Within DFT-PBEsol, tetragonal PrAgAl3 (space group I4mm) (under biaxial strain of +1.5% in the (100) plane) is found to have a net spin moment of 0.4 Bohr magnetons per atom. Within BLYP, orthorhombic Li2RuO3 (lithium ruthenate) (space group Immm) is found to have a net spin moment of 0.2 Bohr magnetons per atom. hexagonal Co4RhNi (space group P-6m2) was studied in PBEsol+SOC, where its net spin moment equals 1.3 Bohr magnetons per atom. monoclinic TaVSi6C8 (space group Pm) (uniaxially strained by +3% along [100], zero transverse strain) was studied in optB88-vdW, where its net spin moment equals 0.1 Bohr magnetons per atom. Within DFT-r2SCAN, orthorhombic Au5Co (space group Cmmm) (ferromagnetic) is found to have a net spin moment of 0.3 Bohr magnetons per atom. tetragonal Mn5Pt4Au (space group P4/mmm) (AFM, alternating (100) planes) was studied in DFT-HSE06, where its net spin moment equals 0.0 Bohr magnetons per atom. rhombohedral RbFeF6 (space group R-3) (in the KFeF6 lattice) was studied in DFT-r2SCAN, where its net spin moment equals 0.4 Bohr magnetons per atom. monoclinic MnCoAsP7 (space group Cc) was studied in DFT-PBE, where its net spin moment equals 0.0 Bohr magnetons per atom. Ni8N (space group Fm-3m) (+1% uniaxial strain along [001]) was studied in DFT (LDA), where its net spin moment equals 0.2 Bohr magnetons per atom. monoclinic Co4Ag3Al (space group Cm) (ferromagnetic) was studied in DFT-r2SCAN, where its net spin moment equals 0.9 Bohr magnetons per atom. Within mBEEF, Fe14CoCd (space group Cmmm) is found to have a net spin moment of 2.4 Bohr magnetons per atom. Within PBEsol+U, CoB2O4 (space group C2/c) (spins 90° spiral) is found to have a net spin moment of 0.0 Bohr magnetons per atom. trigonal Sr3Mn2FeO9 (space group P3m1) was studied in DFT-PBEsol, where its net spin moment equals 0.3 Bohr magnetons per atom. Within EV93, alpha-MnMoO4-type chromium vanadate (at 3 gigapascals) is found to have a net spin moment of 0.5 Bohr magnetons per atom. Within DFT-r2SCAN, orthorhombic WMn2AlB4 (space group Pmmm) is found to have a net spin moment of 0.4 Bohr magnetons per atom. Within N12, tetragonal SrAcFeO4 (space group I4mm) (moments aligned in the same direction) is found to have a net spin moment of 0.4 Bohr magnetons per atom. hexagonal NbCo2 (space group P63/mmc) (under biaxial strain of +1.6% in the (0001) plane) was studied in DFT-r2SCAN, where its net spin moment equals 1.1 Bohr magnetons per atom. cubic Cr3Co (space group Pm-3n) was studied in DFT-PBEsol, where its net spin moment equals 0.4 Bohr magnetons per atom. TiMnIrNi (space group P42/mmc) was studied in r²SCAN+rVV10, where its net spin moment equals 1.0 Bohr magnetons per atom. Within SOGGA, trigonal Mn2FePdNi2 (space group P3m1) is found to have a net spin moment of 1.8 Bohr magnetons per atom. NiMoF6 (space group R-3) (+1.2% uniaxial strain along [0001]) was studied in DFT-HSE06, where its net spin moment equals 0.0 Bohr magnetons per atom. Within DFT-PBEsol, Na2AuCoO4 (space group Pm) (at 6 GPa) is found to have a net spin moment of 0.0 Bohr magnetons per atom. Within DFT-r2SCAN, orthorhombic In2CuMnS4 (space group Fmm2) is found to have a net spin moment of 0.5 Bohr magnetons per atom. Within N12, hexagonal NpCl3 (neptunium trichloride) (space group P63/m) is found to have a net spin moment of 1.0 Bohr magnetons per atom. orthorhombic NbVO4 (space group Pmn21) was studied in DFT-HSE06, where its net spin moment equals 0.3 Bohr magnetons per atom. Within rVV10, orthorhombic Fe7Co (space group Pmmm) (in the Fe7Pt lattice) is found to have a net spin moment of 2.3 Bohr magnetons per atom. Within DFT (LDA), monoclinic VCrP8 (space group C2) (in the TiCrP8 lattice) is found to have a net spin moment of 0.0 Bohr magnetons per atom. tetragonal Co4InSn2Sb (space group I4/mmm) (in the Ag4InSn2Sb lattice) was studied in DFT-r2SCAN, where its net spin moment equals 0.8 Bohr magnetons per atom. FeCo3 (space group P4/mmm) was studied in DFT-r2SCAN, where its net spin moment equals 2.1 Bohr magnetons per atom. rhombohedral ZrTaV2O6 (space group R3) was studied in DFT-PBEsol, where its net spin moment equals 0.4 Bohr magnetons per atom. monoclinic Rh3Co4Ni (space group Pm) was studied in SOGGA, where its net spin moment equals 1.1 Bohr magnetons per atom. orthorhombic SrMn3O4 (space group Cmmm) was studied in DFT-HSE06, where its net spin moment equals 1.4 Bohr magnetons per atom.